Calculated properties

An In atom (bonded to 5 O; 2.76 Å from the defect) at interstitial H (charge +1; as a hydroxyl; nearest metals In at 2.4 Å, In at 2.8 Å, In at 2.8 Å, In at 2.9 Å and Ga at 3.0 Å) in In-Ga-Zn oxide (amorphous, 4:1:1 metal atomic ratio) was studied in DFT (r2SCAN) (remark: not checked against measurements; a learned potential made the glass; without the cell's charged background, about 0.2 eV higher per unit of positive charge; with the core hole its sign may differ), where its initial-state ΔBE(In 1s) vs. the In mean in the defect-free film equals 0.24 eV and its initial-state ΔBE(In 1s) vs. the same atom without the defect equals -0.02 eV. Within DFT (r2SCAN), an In atom (with a share of the trapped electrons; neighbours O at 2.08, 2.12, 2.31 and 2.39 Å; nearest metal In at 2.80 Å; 1.97 Å from the defect) at an O vacancy (charge 0; the missing O was bonded to 4 In; nearest metals In at 1.8 Å, In at 2.0 Å, In at 2.6 Å, In at 3.0 Å and In at 3.7 Å) in In₂O₃ in the amorphous state (remark: not checked against measurements; a learned potential made the glass; it may ionize in a larger cell; with the core hole its sign may differ) is found to have an initial-state ΔBE(In 1s) vs. the In mean in the defect-free film of 0.59 eV and an initial-state ΔBE(In 1s) vs. the same atom without the defect of 0.32 eV. An In atom (bonded to 4 O; 3.47 Å from the defect) at an O vacancy holding one H (charge +1; as H on metal; the missing O was bonded to 1 In, 1 Ga and 1 Zn; nearest metals Zn at 1.9 Å, In at 2.1 Å, Ga at 2.7 Å, Zn at 3.4 Å and Zn at 3.4 Å) in low-density non-crystalline InGaZnO₄ (mass density 5.53 g/cm³) was studied in DFT (r2SCAN) (remark: not checked against measurements; a learned potential made the glass; includes a lasting rearrangement of the glass; without the cell's charged background, about 0.2 eV higher per unit of positive charge; with the core hole its sign may differ), where its initial-state ΔBE(In 1s) vs. the In mean in the defect-free film equals 0.09 eV and its initial-state ΔBE(In 1s) vs. the same atom without the defect equals -0.15 eV. Within DFT (r2SCAN), an In atom (bonded to 5 O; 3.78 Å from the defect) at an O vacancy (charge +2; the missing O was bonded to 3 In and 1 Zn; nearest metals In at 2.3 Å, In at 2.3 Å, Zn at 2.6 Å, In at 2.6 Å and In at 3.7 Å) in In-Ga-Zn oxide (amorphous, 5:1:3 metal atomic ratio) (remark: not checked against measurements; a learned potential made the glass; without the cell's charged background, about 0.2 eV higher per unit of positive charge; with the core hole its sign may differ) is found to have an initial-state ΔBE(In 1s) vs. the In mean in the defect-free film of 0.11 eV and an initial-state ΔBE(In 1s) vs. the same atom without the defect of 0.05 eV. Within DFT (r2SCAN), an In atom (bonded to 5 O; 3.45 Å from the defect) at interstitial H (charge +1; as a hydroxyl; nearest metals Zn at 2.4 Å, Zn at 2.4 Å, Zn at 2.5 Å, Zn at 2.7 Å and Zn at 2.8 Å) in amorphous In-Ga-Zn oxide (In:Ga:Zn = 1:1:4) (remark: not checked against measurements; a learned potential made the glass; without the cell's charged background, about 0.2 eV higher per unit of positive charge; with the core hole its sign may differ) is found to have an initial-state ΔBE(In 1s) vs. the In mean in the defect-free film of -0.47 eV and an initial-state ΔBE(In 1s) vs. the same atom without the defect of -0.11 eV. An In atom (bonded to 5 O; 3.91 Å from the defect) at an O vacancy holding one H (charge +1; as H on metal; the missing O was bonded to 2 In and 2 Zn; nearest metals Zn at 2.2 Å, In at 2.2 Å, Zn at 2.6 Å, Zn at 2.6 Å and In at 2.7 Å) in amorphous In-Ga-Zn oxide (In:Ga:Zn = 5:1:6) was studied in DFT (r2SCAN) (remark: not checked against measurements; a learned potential made the glass; without the cell's charged background, about 0.2 eV higher per unit of positive charge; with the core hole its sign may differ), where its initial-state ΔBE(In 1s) vs. the In mean in the defect-free film equals 0.00 eV and its initial-state ΔBE(In 1s) vs. the same atom without the defect equals 0.04 eV. An In atom (with a share of the trapped electrons; neighbours O at 2.08, 2.13 and 2.17 Å; nearest metal In at 2.84 Å; 1.72 Å from the defect) at an O vacancy (charge 0; the missing O was bonded to 2 In and 2 Zn; nearest metals In at 1.7 Å, In at 2.2 Å, Zn at 2.2 Å, Zn at 2.6 Å and In at 3.4 Å) in amorphous In-Ga-Zn oxide (In:Ga:Zn = 4:2:3) was studied in DFT (r2SCAN) (remark: not checked against measurements; a learned potential made the glass; with the core hole its sign may differ), where its initial-state ΔBE(In 1s) vs. the In mean in the defect-free film equals 0.27 eV and its initial-state ΔBE(In 1s) vs. the same atom without the defect equals -0.04 eV. Within DFT (r2SCAN), an In atom (bonded to 6 O; to 5 O without the defect; 2.66 Å from the defect) at interstitial H (charge -1; as a hydroxyl; nearest metals Zn at 2.6 Å, In at 2.7 Å, In at 2.8 Å, In at 3.0 Å and Ga at 3.2 Å) in amorphous In-Ga-Zn oxide (In:Ga:Zn = 2:2:1) (remark: not checked against measurements; a learned potential made the glass; metals trap two of the electrons, and in HSE06 such forms are almost never as stable as charge +1; includes a lasting rearrangement of the glass; without the cell's charged background, about 0.2 eV higher per unit of positive charge; with the core hole its sign may differ) is found to have an initial-state ΔBE(In 1s) vs. the In mean in the defect-free film of -0.14 eV and an initial-state ΔBE(In 1s) vs. the same atom without the defect of -0.28 eV.